Computed values

a-Ga-Zn-O (cation ratio Ga:Zn = 1:5), Ga atom (bonded to 4 O; 3.69 Å from the defect) at an O vacancy (charge 0; the missing O was bonded to 4 Zn; nearest metals Zn at 1.5 Å, Zn at 1.8 Å, Zn at 1.9 Å, Zn at 2.5 Å and Zn at 3.3 Å) / r2SCAN (remark: not checked against measurements; a learned potential made the glass; with the core hole its sign may differ) / initial-state Ga 1s binding-energy shift (relative to its element's mean in the defect-free film): 0.31 eV / initial-state Ga 1s binding-energy shift (relative to the same atom without the defect): 0.11 eV
amorphous La2Hf2O7, reaction Hf-O + H2 → Hf-H + H-O of one molecule with one Hf-O bond, at one 1.98 Å bond picked for a low transition state, with the attacked Hf bonded to 6 O, and the leaving O to 1 Hf and 2 La at angles of 106° and 128° to the bond / rev-vdW-DF2 on r²SCAN+rVV10 geometries (remark: barely checked against measurements; a learned potential made the glass; other bonds change too; probably about 0.2 eV too low, to judge by coupled cluster on molecules; the search is unsure in glasses with a metal; the attacked bond doesn't fully break; the energy may include a settling of the glass) / transition-state energy (relative to the free gas and the empty glass): 1.04 eV